Task: estimate the PBEsol result for Hf0.5Zr0.5O2:Cd (Pca2₁, 3.12% cation-site substitution, 1.56% of O sites vacant for charge balance) (stress-free, single Zr16Hf15CdO63 special quasirandom structure, collective polarization reversal through the Pbcm intermediate with oxygen crossing the cation planes) (remark: not checked against measurements).
Answer: switching barrier 150.8 meV per formula unit, energy of the reversed state relative to the start, with the dopants left in place 0.7 meV per formula unit and spontaneous polarization (half the charge switched along c) 65.2 μC/cm²

Task: estimate the r2SCAN+rVV10 result for SiH2I2 adsorbed on Si(100)-(2×1), with one F on each dimer atom (coverage 0.85 per nm², intact) (remark: not checked against measurements; at best metastable, as a reacted form is lower in r2SCAN+rVV10).
Answer: adsorption energy (negative if bound) -0.38 eV

Q: What does r2SCAN+rVV10 give for the reaction Hf(NO3)4 → HfN4O12* (with its ring open) at a full inhibitor layer of acetic acid (bound by AcOH → C2H3O2* + ½ H2; 7.6 per nm²), less one molecule per cell, on clean (0001) surface of ruthenium (cell footprint 1.57 nm²)?
A: The reacting N-O distance at the transition state is 1.64 Å, the reacting N-Ru distance at the transition state is 2.76 Å and the reacting O-Ru distance at the transition state is 2.17 Å.

Task: estimate the r2SCAN ΔSCF on r2SCAN+rVV10 geometries result for a Cl atom (in ClMoO2; bonded to Mo) of the adsorbed product of the step MoO2Cl2 → MoO2Cl* + Cl* on pristine copper (111) substrate (adsorption density 1.14 nm⁻²) (remark: its lab check passed, but had no case like this; the product may have lower forms).
Answer: core-level Cl 2p3/2 binding energy (from the Fermi level, calibrated to one measured line) 198.48 eV

Task: estimate the r2SCAN on HSE06 geometries result for a vacancy of Ga in wurtzite GaN in P63mc (charge 0, spin 3/2, about C3v symmetry, nucleus: Ga with 4 N at 1.94 to 1.96 Å, 4.93 Å from the atom with the most spin).
Answer: quadrupole coupling eQVzz/h of ⁶⁹Ga 3.94 MHz and net spin on the atom (in its Voronoi cell) -0.001 electrons

Q: What does ωB97M-V//r2SCAN+rVV10 give for AlMe2Cl adsorbed on bare α-Al2O3(0001) (adsorbed without dissociation, 0.73/nm²) (remark: not checked against measurements; counts from the monomer, though the vapour can be largely dimers)?
A: The adsorption energy (negative if bound) is -4.36 eV.

Task: estimate the r2SCAN+rVV10 result for a 4-atom Ru cluster on monolayer WSe2 (unreacted with the surface) (remark: this method missed its lab check).
Answer: energy of the heaped or upright form less the flat-lying form -0.64 eV

Task: estimate the ωB97M-V/C-PCM//B3LYP-D4 result for the aqueous cleavage of the Si-Si bond of Si(SiH3)(CH3)(OH)-SiH3 (a cluster model of silicon with carbon) by water (pure water, 3 explicit water molecules added, direct adduct-free alternative to the lowest pathway identified) (remark: this method missed its lab check).
Answer: Gibbs energy barrier at 25 °C (largest rise from the reactants or any minimum reached first) 113.5 kJ/mol

Task: estimate the r2SCAN+rVV10//rev-vdW-DF2 result for the reaction NH3* + Cl* → NH2* + HCl* on Mo(110) (remark: not checked against measurements).
Answer: reaction energy (each species adsorbed separately) 1.78 eV

Task: estimate the CCSD(T)//ωB97X-D3(BJ) result for the gas-phase ion-pair dissociation e⁻ + RhClBr → RhBr⁺ + Cl⁻ + e⁻ (remark: not checked against measurements).
Answer: thermochemical threshold energy at 0 K 8.28 eV

Q: What does scalar-relativistic ωB97M-V give for an isolated pair of neutral Y and Bi atoms (lowest electronic state found, relative to the separate atoms) (remark: not checked against measurements; lacks spin-orbit coupling, which matters here)?
A: The interaction energy (1.8 Å apart) is 13.68 eV, the interaction energy (2 Å apart) is 5.290 eV, the interaction energy (2.2 Å apart) is 0.999 eV, the interaction energy (2.4 Å apart) is -0.925 eV and the interaction energy (2.6 Å apart) is -1.523 eV.

Q: What does rev-vdW-DF2//r2SCAN+rVV10 give for the reaction La* + 3 F* + SiBr4(g) → La vacancy + LaF2Br(g) + SiFBr3(g) at a top La atom (originally bonded to 9 F) on (0001)-oriented LaF3 surface (simulation cell with a 1.33 nm² cross-section parallel to the surface) (remark: r2SCAN+rVV10 missed its lab check on which materials etch)?
A: The overall reaction energy per atom removed is 4.85 eV.

Q: What does ωB97X-D3(BJ) give for gaseous GaH3(OH2) (name: aquatrihydridogallium)?
A: The Hirshfeld charge on the Ga atom is 0.24 e, the least positive Hirshfeld charge on one lone H on the central Ga is -0.16 e, the most positive Hirshfeld charge on one lone H on the central Ga is -0.14 e and the Hirshfeld charge on the aqua ligand is 0.22 e.

Q: What does r2SCAN+rVV10 + transition-state theory with a kT/h prefactor give for a Si dangling bond (backed by two Si and one Ge, a model of the Pb1 centre) near the interface of SiO2 on Si0.75Ge0.25(001) coherently strained to Si (1.0 Å into the Si0.75Ge0.25 from interface 1, total charge 0, reaction: Si• + HCl → Si-Cl + H) (remark: one path at one site in one model; a route with other bond changes is lower; not checked against measurements)?
A: The log10 of the zero-point-corrected forward rate per second (at 125 °C) is -5.0, the log10 of the zero-point-corrected forward rate per second (at 400 °C) is 2.6, the log10 of the zero-point-corrected reverse rate per second (at 125 °C) is 9.1 and the log10 of the zero-point-corrected reverse rate per second (at 400 °C) is 10.9.

Task: estimate the PBEsol result for wurtzite-type AlN containing O at 6.25% of anion sites and charge-balancing cation vacancies at 2.08% of cation sites ((0001) film at 0% biaxial strain, Al47N45O3 cell, single domain) (remark: not checked against measurements).
Answer: elastic constant C11 361 GPa, elastic constant C12 130 GPa, elastic constant C13 104 GPa, elastic constant C33 335 GPa and elastic constant C44 107 GPa

Task: estimate the r²SCAN result for the (0001) I2 intrinsic stacking fault in OZn in #186 (3% tensile strain normal to the plane, including the work done against the constant normal stress) (remark: not checked against measurements).
Answer: fault energy 54.1 mJ/m²